Computed values

NbV3Ni2 [Fmm2, No. 42] by PET-OMat-S (machine-learned potential) -> E_f -0.1 eV per atom
MgZn4SeTe4 [Imm2, No. 44] by HSE06 hybrid DFT -> calculated lowest direct band-gap energy E_dir 2.266 eV
antifluorite Li2Te, under biaxial strain of -1% in the (001) plane by r2SCAN meta-GGA -> density ρ 3.449 g/cm3, average distance from each atom to its closest neighbor 2.807 Å, minimum first-shell distance around Li 2.807 Å, longest Li–neighbour distance in the first coordination sphere 2.807 Å, perpendicular strain ε⊥ along the (001) normal 0.645 %; vs observed: unstrained Li2Te (fluorite, Fm-3m): density 3.39 g/cm³ (X-ray)
LiAuGe2 [P-6m2] by DFT-LDA (remark: without LO-TO splitting) -> top zone-centre optical mode 396 cm-1
Mg3InSc4Ni2 [Amm2, No. 38] by r2SCAN meta-GGA -> electronic DOS in a window of about ±0.4 eV centered on the Fermi energy 0.535 states/eV per atom, highest Γ-point phonon frequency of the simulation cell 276.6 cm-1
β-Nb2N by DFT (PBEsol) -> atomic volume 13 Å3/atom
Zr2MoWGe4Si4 [C222] by DFT (PBEsol) (remark: without LO-TO splitting) -> top zone-centre optical mode 400 cm-1
Rb2YH5 [I4mm] by WC -> calculated VBM–CBM gap 3.2 eV
Ta2W3Ti2 [R-3m, No. 166], with the lattice vectors of Ta2W3Mo2 by HSE06 hybrid DFT -> calculated VBM–CBM gap 0.0 eV
InAl3N2As2 [P3m1, No. 156], under biaxial strain of -1% in the (11-20) plane by r2SCAN meta-GGA -> electronic DOS in a window of about ±0.2 eV centered on the Fermi energy 0.047 states/eV per atom, strain energy Es 1.993 meV per atom, average in-plane normal stress (+ tensile, − compressive) -1.884 GPa
CsLaTe2 [R-3m, No. 166] by DFT (PBEsol) -> electron effective mass 0.50 m_e
AlB2-type NbB2 [P6/mmm], +2.4% shear strain between [11-20] and [0001] by HSE06 hybrid DFT -> calculated VBM–CBM gap 0.0 eV; vs observed: unstrained NbB2 (AlB2 type, P6/mmm): band gap 0 eV (a metal, no gap)
Sc2ZnGeO6 [R3, No. 146], under +3.6% shear between [11-20] and [1-100] by DD-PBE0 -> calculated VBM–CBM gap 5.8 eV
4H-Ag [P63/mmc], -2% biaxial strain in the (0001) plane by TPSS -> electronic DOS in a window of about ±0.2 eV centered on the Fermi energy 0.274 states/eV per atom, Fermi-surface average of vF 13.75 10⁵ m/s
Na2MnSnS4 [I-4], +3% biaxial strain in the (001) plane, other dimensions held by SCAN+rVV10 -> largest on-site spin moment 4.400 Bohr magnetons
Al2GaBAs4 [Pmm2, No. 25] by DFT (PBEsol) (remark: doubtful) -> static relative permittivity 13